Computed values

r2SCAN+U run on MoSrF5 (C2/c, no. 15) finished: b-axis hole effective mass = 35 m0, a-axis hole effective mass = 42 m0
r2SCAN+rVV10 run on C16H12N8PdPtS4 (C2/m, no. 12) finished: a-axis hole effective mass = 2.4 m0, b-axis hole effective mass = 25 m0, m_h* (⊥ ab plane) = 35 m0
r2SCAN+rVV10 run on ScTlLi2Cl6 (R-3, no. 148) finished: m_h (∥ ab) = 2.6 m0, hole effective mass along c = 0.74 m0
r2SCAN+U run on Fe4Y2Ba6O15 (P2/c, no. 13) finished: hole effective mass along c = 7.9 m0
r2SCAN+rVV10 run on Cs6Po2Se (Immm, no. 71) finished: b-axis hole effective mass = 2.8 m0, a-axis hole effective mass = 4.8 m0, hole effective mass along c = 5.9 m0
r²SCAN run on Ti3SnO8 (Immm) finished: hole effective mass along c = 1.6 m0, b-axis hole effective mass = 1.8 m0, a-axis hole effective mass = 2.6 m0
r²SCAN run on AuAg2SbS4 (Pmn21, no. 31) finished: a-axis hole effective mass = 0.54 m0, hole effective mass along c = 1.6 m0, b-axis hole effective mass = 14 m0
r²SCAN run on LiP7 (I41/acd, no. 142) finished: m_h (∥ ab) = 4.0 m0, hole effective mass along c = 1.5 m0
r2SCAN+rVV10 run on TeS7Br2 (Pnma, no. 62) finished: hole effective mass along c = 2.9 m0, b-axis hole effective mass = 5.3 m0, a-axis hole effective mass = 6.7 m0
r2SCAN+rVV10 run on C6H6NNaO3S (P21/c, no. 14) finished: b-axis hole effective mass = 2.2 m0
r²SCAN run on CeTl2KOF5 (I4mm, no. 107) finished: m_h (∥ ab) = 43 m0, hole effective mass along c = 2.3 m0
r2SCAN+rVV10 run on Bi4Ba8H2O (I4/mmm, no. 139) finished: m_h (∥ ab) = 0.27 m0, hole effective mass along c = 13 m0